- 4H-SiC (space group P63mc), Cu on C's site, 4H polytype, quasi-cubic (k) C site, neutral, 3 unpaired electrons, 1e20 defects/cm³: r2SCAN + T-matrix and Boltzmann transport (remark: this method missed its lab check; leaves out scattering by the defect's spin or reorientation) average mass-only phonon-defect scattering rate at 2 THz 0.27 ns⁻¹, average mass-only phonon-defect scattering rate at 3 THz 1.7 ns⁻¹, average mass-only phonon-defect scattering rate at 4 THz 7.2 ns⁻¹, average mass-only phonon-defect scattering rate at 6 THz 110 ns⁻¹, average mass-only phonon-defect scattering rate at 8 THz 130 ns⁻¹, average mass-only phonon-defect scattering rate at 12 THz 57 ns⁻¹
- alpha-gallium(III) oxide, substitutional nitrogen impurity at the oxygen site, charge -1, defect conc. 1E20 cm-3, w/o free-carrier scattering: r2SCAN + T-matrix and Boltzmann transport (remark: this method missed its lab check on dopants that give free carriers) average mass-only phonon-defect scattering rate at 1.5 THz 0.00017 ns⁻¹, average mass-only phonon-defect scattering rate at 2 THz 0.00052 ns⁻¹, average mass-only phonon-defect scattering rate at 3 THz 0.0023 ns⁻¹, average mass-only phonon-defect scattering rate at 4 THz 0.0061 ns⁻¹, average mass-only phonon-defect scattering rate at 6 THz 0.0051 ns⁻¹, average mass-only phonon-defect scattering rate at 8 THz 0.092 ns⁻¹